First-principles data

At the HSE06 level, Nb on Zn's site in ZnTe [F-43m] shows a nearest-neighbour Nb–Te distance, charge state +1 of 2.72 Å, an off-center displacement of Nb (charge state +1) of 0.09 Å, a nearest-neighbour Nb–Te distance, charge state -2 of 2.60 Å and an off-center displacement of Nb (charge state -2) of 0.83 Å.
At the DD-RSH-CAM level, a substitutional niobium impurity at the bismuth site (NbBi) in BiSbTe3 [P2/m, monoclinic] (ordered phase of the alloy) shows a nearest-neighbour Nb–Te distance, charge state -1 of 2.86 Å and an off-center displacement of Nb (charge state -1) of 0.21 Å.